{"formula": "Ti3CN2", "sg": "I4/mmm", "case": "(001) surface, 6.4 Å film", "xc": "DFT (PBEsol)", "E_surf [J m⁻²]": 1.37}